RhSn2 [Fm-3m], +2% biaxial strain in the (001) plane, other dimensions held by hybrid DFT (HSE06) → density of states within about 0.2 eV of the Fermi energy 0.328 states/eV per atom, average Fermi velocity 9.641 10⁵ m/s, strain energy 13.36 meV/atom, average in-plane stress (tensile positive) 4.649 GPa